Calculated properties

When an O atom (in ClMoO2; bonded to Mo, and to Mo of the surface) of the adsorbed product of the step MoO2Cl2 → MoO2Cl* + Cl* on Mo(110)-(2×1) with 0.5 ML of O in threefold hollow sites (areal coverage of 0.89 per square nanometer) is calculated with RPBE ΔSCF on r2SCAN+rVV10 geometries (remark: not checked against measurements; the product may have lower forms), the O 1s BE shift (after adding the work function of the surface without adsorbates, reference: O attached to Mo in MoO2Cl2 vapor) is -3.19 eV. We ran HSE06 on r2SCAN geometries on an O atom (neighbours Ga at 1.82 Å (which has 3 O), Zn at 1.93 Å (5 O), Ga at 2.00 Å (5 O); 3.63 Å from the defect) at an O vacancy holding one H (charge 0; as H on metal; the missing O was bonded to 3 Ga; nearest metals Ga at 1.8 Å, Ga at 1.9 Å, Ga at 2.5 Å, Ga at 3.0 Å and Zn at 3.0 Å) in amorphous gallium-zinc oxide (5:1 Ga:Zn) (remark: not checked against measurements; a learned potential made the glass; this form is never the stable one in HSE06) and found that its oxygen-17 isotropic hyperfine coupling (HFC) is -30.5 MHz, its principal ¹⁷O HFCC (smallest in magnitude) is -19.8 MHz, its ¹⁷O hyperfine coupling Ayy (intermediate-magnitude principal value) is -20.2 MHz and its largest-magnitude principal value of the ¹⁷O hyperfine tensor is -51.4 MHz. We ran r2SCAN on r2SCAN+rVV10 geometries on an N atom (in C12H29N3Ta; bonded to 2 C and Ta; one of 2 alike) of the adsorbed product of the step O-H* + Ta(NtBu)(NEt2)3 → O-Ta(NtBu)(NEt2)2* + HNEt2 on amorphous Ta2O5 with 4.7 OH per nm² (coverage 0.79 per nm²) (remark: one small patch, and a learned potential made the glass; the surface is metastable, as it has a lower form; the product may have lower forms) and found that its Q_Bader of N (ground state) is -1.26 e, its final-state Bader charge of N, including the core-hole charge is -1.18 e, its adsorbate's uptake of Bader electrons in response to core ionisation (overstates the charge transfer) is 0.14 and its full span of initial-state N 1s XPS shifts within the set of like atoms (highest − lowest) is 0.07 eV. When randomly distributed substitutional B on Si sites in CoSi (P213) (12% of Si sites or 6.2 defects per 100 total sites, initial magnetic moments parallel) is calculated with GGA-PBEsol, the RMS atomic displacement from lattice sites is 0.07 angstrom and the largest eigenvalue of the strain tensor relative to the volume-matched perfect crystal, in any cell, accurate to within 2 points is 0.3 %. We ran optB88-vdW//rev-vdW-DF2 on the reaction dmap* → CH3CHCH2N(CH3)CH3* + O* on Ni/Si-terminated NiSi(010) (axes b < a < c) (dmap: 1-dimethylamino-2-propoxide) (remark: not checked against measurements) and found that its reaction energy E_rxn, non-interacting separate adsorbates is -1.22 eV. When an indium–iron defect pair (In_Ga–Fe_Ga) in wurtzite GaN (P63mc) (charge +1, spin 2, about Cs symmetry, nucleus: Ga with 4 N at 1.93 to 1.99 Å, 3.16 Å from the atom with the most spin, mean of 2 alike) is calculated with HSE06, the CQ(⁶⁹Ga) is 15.5 MHz, the EFG asymmetry parameter η is 0.16, the Voronoi atomic spin population ρ is 0.008 electrons, the Ns↑ − Ns↓ in the atom's PAW sphere is 0.003 electrons and the atomic p spin population ρp (PAW sphere) is 0.004 electrons. When a C atom (bonded to 3 H and N; C-N 1.48 Å; one of 2 alike) of intact adsorbed AlH3(NMe3) on Ir(111)-(2×2) with 0.25 ML of O in fcc sites (areal coverage of 0.98 per square nanometer) is calculated with PBEsol ΔSCF on r2SCAN+rVV10 geometries (remark: its lab check passed, but had no case like this; at best metastable, as a reacted form is lower), the BE(C 1s) relative to the Fermi edge with single-line experimental calibration is 284.86 eV. We ran r2SCAN on r2SCAN+rVV10 geometries on one N2 molecule in amorphous phase of La2Si2O7 (most stable site in a single supercell, center 2.74 Å from the nearest unperturbed host atom, shortest guest–host distance d(N–O) = 2.70 Å) (remark: not checked against measurements; a learned potential made the glass) and found that its E(host + dissolved gas) − E(host) − E(free gas) is 0.09 eV. When the reaction H2 → H* + H* (dissociative adsorption) on bare Cu(110) (1.08 nm² cell) is calculated with transition-state theory on RPBE//r2SCAN+rVV10 (remark: r2SCAN+rVV10 missed its lab check on barriers), the log10(rate/s⁻¹) per free site from the gas at 1 Torr, 100 °C is -5.3, the log10(rate/s⁻¹) per free site from the gas at 1 Torr, 200 °C is -3.3, the log10(rate/s⁻¹) per free site from the gas at 1 Torr, 300 °C is -2.0 and the log10(rate/s⁻¹) per free site from the gas at 1 Torr, 400 °C is -1.0. We ran LAK on r2SCAN geometries on an O atom (bonded to 3 In and 1 Zn at 2.12 to 2.48 Å) in amorphous mixed oxide of indium, gallium and zinc in the atomic proportions 5:1:3 (no defects, quench #6) (remark: such values missed their lab check; a learned potential made the glass) and found that its ¹⁷O NMR quadrupolar coupling parameter C_Q is 2.74 MHz. When an O atom (bonded to 1 In and 2 Ga at 1.81 to 2.08 Å) in amorphous mixed oxide of indium, gallium and zinc in the atomic proportions 3:2:1 (no defects, quench #5) is calculated with LAK on r2SCAN geometries (remark: such values missed their lab check; a learned potential made the glass), the ¹⁷O NMR quadrupolar coupling parameter C_Q is 5.06 MHz. We ran r2SCAN with HSE06 band edges on a substitutional iridium impurity at the titanium site (Ir_Ti) in rhombohedral BaTiO3 (remark: spin-orbit coupling matters here, and is left out; less sure for a partly filled d or f shell; an unsure finite-size correction; the carriers may be the host's own; a charge may not be stable; the host's gap is unsure) and found that its E(+5/+4) - E_VBM is 0.36 eV and its E_CBM - E(+5/+4) is 3.60 eV. When an O atom (bonded to 3 In; 3.54 Å from the defect) at an O vacancy holding one H (charge -1; as H on metal; the missing O was bonded to 1 In, 1 Ga and 2 Zn; nearest metals Zn at 1.3 Å, Ga at 1.9 Å, Zn at 1.9 Å, In at 2.6 Å and Ga at 3.2 Å) in amorphous InGaZnO4 quenched at 3 K/ps is calculated with r²SCAN (remark: such values missed their lab check; a learned potential made the glass; it may ionize in a larger cell; metals trap two of the electrons, and in HSE06 such forms are almost never as stable as charge +1), the ¹⁷O NMR quadrupolar coupling parameter C_Q is 3.95 MHz and the EFG asymmetry parameter η is 0.52. When an H atom (neighbours Ga at 1.69 Å (which has 3 O), Ga at 1.81 Å (4 O); nearest O at 2.74 and 2.77 Å) at an O vacancy holding one H (charge +1; as H on metal; the missing O was bonded to 3 Ga; nearest metals Ga at 1.8 Å, Ga at 1.9 Å, Ga at 2.8 Å, Ga at 3.5 Å and Ga at 3.7 Å) in amorphous gallium-zinc oxide (2:1 Ga:Zn) is calculated with HSE06 on r2SCAN geometries (remark: such values missed their lab check, which had only other elements; a learned potential made the glass; includes a lasting rearrangement of the glass), the nuclear quadrupole coupling constant C_Q of ²H is 0.091 MHz and the EFG asymmetry parameter η is 0.02. When S on O's site next to Zr on Hf's site in monoclinic HfO2 (P21/c) (charge +1, spin 1/2, on the O site with 3 Hf at a mean 2.08 Å, about C1 symmetry) is calculated with PBEsol on HSE06 geometries (remark: this charge is never the stable one), the spin population summed over all Hf atoms is 0.02 electrons, the spin population summed over all O atoms is 0.47 electrons, the spin population summed over all S atoms is 0.49 electrons and the spin population summed over all Zr atoms is 0.03 electrons. When the Al-precovered Rh(111) slab (11.4 Al atoms/nm²) with adsorbed Rh(acac)3 (1.57 nm² cell, acac: acetylacetonate) is calculated with rev-vdW-DF2 (remark: this method missed its lab check on clean surfaces; the surface itself rearranges; the layer has a lower arrangement that the search missed; the search may have missed a lower arrangement of the layer), the adsorption energy ΔE_ads (exothermic negative) is -3.46 eV and the ΔE_ads relative to the clean surface (positive = weaker adsorption) is -1.02 eV. When HfHCp adsorbed on Hf/N-terminated HfN(100) is calculated with rev-vdW-DF2, the sum of net atomic Bader charges over the adsorbate is -0.20 e, the work function change upon adsorption at one adsorbate per 1.03 nm² is 0.26 eV and the highest adsorbate normal-mode frequency (harmonic approximation) is 3151 cm^-1. We ran GGA-PBEsol on (In, Lu)-codoped w-AlN with In on 4.17% and Lu on 4.17% of cation sites (zero pressure, single Al44In2Lu2N48 SQS realization, uniform (no nucleation or domain walls) switching through the layered hexagonal structure) (remark: not checked against measurements) and found that its polarisation switching barrier is 200.7 meV per formula unit, its E_reversed − E_initial (dopants fixed in place) is 2.0 meV per formula unit and its spontaneous polarisation along c, taken as half the switched charge is 129.5 μC/cm². When an O atom (bonded to 1 In and 2 Ga; 3.60 Å from the defect) at interstitial H (charge -1; as a hydroxyl; nearest metals Ga at 2.3 Å, Ga at 2.5 Å, In at 2.5 Å, Ga at 2.9 Å and In at 3.0 Å) in amorphous indium-gallium oxide (1:2 In:Ga) is calculated with r²SCAN (remark: not checked against measurements; a learned potential made the glass; metals trap two of the electrons, and in HSE06 such forms are almost never as stable as charge +1; includes a lasting rearrangement of the glass; without the cell's charged background, about 0.2 eV higher per unit of positive charge; with the core hole its sign may differ), the initial-state O 1s core-level binding energy shift relative to the O average in the defect-free film is 0.22 eV and the change in the atom's initial-state O 1s binding energy on introducing the defect is -0.10 eV. When substitutional Zn on an Hf site near the amorphous HfO2/amorphous InGa3Zn2O8 interface (z = 0.9 Å into a-HfO2 (z = 0 at interface 2), bonding neighbors: 6 O) is calculated with TASK (remark: one site in one model; shallow levels aren't counted), the lowest-formation-energy charge state with the Fermi level at the valence band edge of amorphous InGa3Zn2O8 is 0.00 e and the q(EF = E_CBM), a-InGa3Zn2O8 is -2 e. When NH3-promoted Si–N hydrolysis of the silicon nitride model cluster Si(NHSiH3)(NH2)2-NH2 in water (3 additional explicit water molecules, 1 M etchant, associative pathway, not the lowest path found) is calculated with r2SCAN-D4/SMD//B3LYP-D4 (remark: this method missed its lab check; ωB97M-V's Si-N barriers are far below those from measured etch rates), the Δ‡G at 25 °C (greatest increase from the reactants or any preceding local minimum) is 50.1 kJ/mol. When a substitutional yttrium impurity at the zirconium site (Y_Zr) in monoclinic ZrO2 (P21/c) (charge +1, spin 1, about C1 symmetry, nucleus: O with 3 Zr at 2.07 to 2.17 Å, 2.66 Å from the atom with the most spin) is calculated with HSE06 (remark: a lower, rearranged state exists), the atomic p spin population ρp (PAW sphere) is 0.051 electrons. We ran rev-vdW-DF2 on the band of the N-C stretch of CH2 bonded to C and N (mixed with the C-C stretch of CH3 bonded to C; the 3rd highest in wavenumber of 4 such; 2 modes per cell) at the reacting site after the step Hf(NEtMe)4 → Hf(NEtMe)3* + NEtMe* on β-Si3N4(0001) with no adsorbed species (simulation cell of 1.5 nm²) (remark: not checked against measurements; the product may have lower forms) and found that its integrated IR absorption intensity per cell, polarised along the surface normal is 51 km/mol. We ran TASK on a Si vacancy with added 2 H near the interface of pseudomorphic Si0.75Ge0.25 on Si(001) (3.4 Å into the Si0.75Ge0.25 from interface 1) (remark: one site in one model; the same calculation in HSE06 missed its lab check) and found that its (0/-1) charge transition level above the VBM of Si0.75Ge0.25 is 0.64 eV.